Simulation summary

## HW (P3̄m1, trigonal), substitutional molybdenum on the tungsten site, 1/18 substitution
PET-OMat-S (machine-learned potential) results
substitution energy E_sub: -0.35 eV

## CuF₆K₂Na elpasolite
DFT-PBEsol results
remark: not the ground state
K0: 48 GPa